Crystal	Space group	Case	Functional	out-of-plane strain ε_⊥ for the (0001) orientation [%]
BaNiO3	P63mc, #186	ε_biax = -1% in the (0001) plane	GGA-PBEsol	0.248
2H-WS2	-	ε_biax = -0.75% in the (0001) plane	r2SCAN+D3(BJ)	0.276
Zn6S3Se2Te	P3m1, #156	ε_biax = +0.75% in the (0001) plane	HSE	-0.436
rhombohedral BaTiO3	R3m, #160	ε_biax = +1.6% in the (0001) plane	r²SCAN	-0.377
Al4PAs3	R3m	+1% biaxial strain in the (0001) plane	r²SCAN	-0.481
TiSe2	P63mc, #186	ε_biax = +1.6% in the (0001) plane	r2SCAN+D3(BJ)	-0.969
In2GaP3	P3m1, #156	ε_biax = -0.75% in the (0001) plane	r²SCAN	0.402
B3PAsSb	P3m1, #156	ε_biax = -1.5% in the (0001) plane	r²SCAN	0.351